Simulation summary

1. La3NOS2 (C2/m), +0.75% shear strain between [100] and [010]: DFT (PBEsol) lowest optical phonon at the zone centre (negative if imaginary) 62.80 cm⁻¹, mean electronic relative permittivity 6.352, long-wavelength refractive index (mean over directions) 2.520
2. MgAuF$_{4}$ (magnesium gold fluoride) (P2$_{1}$/c): HSE06 hybrid DFT density of states within about 0.4 eV of the Fermi level 0.214 states/eV per atom
3. LaMg$_{4}$Ge$_{3}$ (lanthanum magnesium germanide) (P4/mmm): SCAN density of states within about 0.2 eV of the Fermi level 0.320 states/eV per atom
4. Ti2VRh (P4/mmm): PET-OMat-S (machine-learned potential) lowest optical phonon at the zone centre (negative if imaginary) 151.8 cm⁻¹
5. CdAl$_{4}$As$_{4}$Te (R3m): optB86b-vdW electron effective mass 0.10 m_e
6. intermetallic RbAg$_{5}$ (P6/mmm): DFT (PBEsol) (remark: doubtful) density of states within about 0.2 eV of the Fermi level 0.234 states/eV per atom
7. OsOI2 (Immm): r2SCAN+D3(BJ) volume 25 Å³/atom
8. FeNiSi$_{2}$ (iron nickel silicide) (P4/mmm): SCAN density of states within about 0.2 eV of the Fermi level 0.259 states/eV per atom, mean Fermi velocity 6.287 10⁵ m/s, spin polarisation near the Fermi level -3.34 %, largest spin moment on one atom 1.330 μB
9. Na2Mg2SbAs (P4mm), 1 + 1 superlattice: HSE06 hybrid DFT calculated band gap 1.4 eV
10. In$_{3}$B$_{2}$As$_{5}$ (Imm2): GW (G₀W₀@HSE06) calculated band gap 0.7 eV
11. intermetallic LuAgCuZn$_{3}$ (Amm2): HSE06 hybrid DFT density of states within about 0.4 eV of the Fermi level 0.354 states/eV per atom
12. InAl$_{3}$SbAs$_{3}$ (P3m1): r2SCAN meta-GGA volume 26 Å³/atom